Relaxed structures from a DFT study of Cl on O's site next to F on O's site in ZrO2 (P21/c); on the O site with 3 Zr at a mean 2.09 Å and the O site with 3 Zr at a mean 2.09 Å

They can include metastable forms, forms that only their symmetry keeps from distorting, and reference structures, such as a clean host or a free molecule. Many lattices were held, and may come from another functional. Learned potentials proposed many of the starting structures, and made any amorphous part.

A supercell with the defect (1 Cl, 1 F, 94 O and 48 Zr atoms, charge -1, net moment 1 μB), relaxed in HSE06:
144
Lattice="-4.2917 -10.4497 -5.2508 4.2917 -10.4497 5.2508 -11.1685 5.2249 5.2802" pbc="T T T"
Zr -3.36 -10.199 -3.733
O -4.893 -9.052 -2.71
O -4.627 -11.777 -2.53
O -4.425 -6.501 -2.457
O -2.615 -14.777 -1.828
O -7.837 -9.687 -1.807
O -2.598 -9.551 -1.832
O -2.599 -4.269 -1.847
Zr -6.084 -5.449 -1.507
Zr -6.063 -10.651 -1.434
Zr -8.976 -8.077 -1.157
Zr -3.823 -13.29 -1.099
Zr -3.812 -8.058 -1.094
O -2.137 -12.152 -0.796
O -12.427 -6.956 -0.757
O -7.258 -6.963 -0.79
O -2.109 -6.926 -0.796
O -2.088 -17.392 -0.741
O -7.26 -12.162 -0.744
O -5.385 -14.4 -0.125
O -0.24 -14.357 -0.122
O -5.392 -9.198 -0.102
O -0.241 -9.174 -0.134
O -10.531 -3.967 -0.106
O -5.38 -3.97 -0.102
O -0.247 -3.932 -0.12
O -10.547 -9.191 -0.045
O -4.924 -11.715 0.137
O -10.087 -6.513 0.132
O -4.939 -6.515 0.142
O -3.051 -13.953 0.781
O -8.178 -8.777 0.775
O -3.05 -8.737 0.786
O -3.027 -3.554 0.774
O -13.309 -3.51 0.828
O -8.213 -3.544 0.789
Zr -1.102 -17.866 1.09
Zr -6.492 -12.846 1.129
Zr -1.343 -12.84 1.099
Zr -11.635 -7.634 1.12
Zr -6.518 -7.629 1.118
Zr -1.347 -7.607 1.079
Zr -1.294 -2.476 1.051
Zr -11.631 -2.379 1.123
Zr -6.539 -2.427 1.121
Zr -4.224 -15.466 1.542
Zr 0.893 -15.416 1.527
Zr -9.397 -10.23 1.545
Zr 0.902 -10.221 1.505
Zr -9.416 -5.022 1.53
Zr -4.258 -5.02 1.534
Zr 0.937 -5.016 1.523
Zr -4.237 -10.226 1.555
Zr -4.6 0.234 1.695
O -2.535 -11.349 1.847
O -7.7 -6.144 1.849
O -2.537 -6.13 1.847
O -2.553 -16.592 1.886
O -7.688 -11.359 1.861
O -12.86 -6.141 1.866
O -7.712 -0.921 1.868
F -2.755 -1.195 1.986
O -5.801 -14.318 2.515
O -0.681 -14.299 2.525
O -10.968 -9.116 2.546
O -5.799 -9.104 2.521
O -0.664 -9.091 2.489
O -10.965 -3.901 2.519
O -5.812 -3.91 2.509
O -0.637 -3.898 2.495
O -0.201 -6.568 2.728
O -6.159 1.307 2.663
O -5.335 -16.954 2.759
O -10.513 -11.801 2.752
O -5.348 -11.781 2.759
O -0.193 -11.77 2.764
O -10.515 -6.577 2.76
O -5.356 -6.569 2.775
O -10.525 -1.359 2.768
O -5.45 -1.4 2.814
O 1.723 -9.431 3.277
O -8.594 -14.787 3.419
O -3.474 -14.765 3.432
O -3.472 -9.55 3.425
O -8.614 -9.538 3.423
O -8.623 -4.32 3.403
O -3.478 -4.321 3.42
O -8.744 0.829 3.495
Zr -6.912 -15.927 3.734
Zr -6.907 -10.658 3.745
Zr -12.081 -5.455 3.744
Zr -6.922 -5.45 3.74
Zr -1.786 -5.445 3.743
Zr -12.081 -0.216 3.722
Zr -12.06 -10.67 3.779
Zr -1.774 -10.697 3.751
Zr -6.981 -0.242 3.816
Zr -9.773 -13.281 4.13
Zr 0.442 -8.009 4.068
Zr -4.7 -13.286 4.158
Zr 0.459 -13.274 4.169
Zr -9.829 -8.065 4.173
Zr -4.649 -8.056 4.194
Zr -9.838 -2.853 4.161
Zr -4.684 -2.848 4.184
Zr -9.83 2.399 4.167
O -8.049 -12.181 4.465
O -2.999 -12.172 4.473
O 2.153 -12.116 4.52
O -8.133 -6.912 4.49
O -2.94 -6.932 4.48
O -8.169 -1.738 4.528
O -11.258 -14.381 5.119
O -6.243 -9.17 5.146
O -1.097 -9.179 5.091
O -6.235 -3.968 5.136
O -10.719 -11.702 5.318
O -0.562 -6.485 5.336
O -5.761 -11.71 5.395
O -0.707 -11.741 5.408
O -10.96 -6.488 5.389
O -5.785 -6.505 5.402
O -10.95 -1.256 5.396
O -5.803 -1.29 5.419
O -10.954 3.957 5.414
Cl 1.695 -9.366 5.914
O -9.064 -8.714 6.044
O -9.051 -3.563 6.011
O -3.89 -8.763 6.054
O -3.903 -3.523 6.058
O -9.073 1.709 6.079
Zr -2.082 -7.66 6.389
Zr -7.362 -7.608 6.377
Zr -7.357 -2.42 6.386
Zr -5.096 -10.215 6.795
Zr -5.068 -5.037 6.799
O -8.545 -11.339 7.112
O -8.572 -6.144 7.147
O -3.374 -6.143 7.109
O -8.57 -0.938 7.145
O -6.697 -9.093 7.767
O -6.649 -3.901 7.754
O -6.231 -6.556 8.04
Zr -7.794 -5.411 9.005
